Computed values

NbAl3 (I4/mmm), He trapped at a vacancy of Nb, He next to 12 Al by RPBE on rescaled r2SCAN geometries (remark: not checked against measurements) => binding energy of interstitial helium to the vacancy excluding ZPE (positive for attraction) 2.77 eV, trapping energy of interstitial helium at the vacancy (positive if trapping is favourable, including r2SCAN zero-point energy) 2.80 eV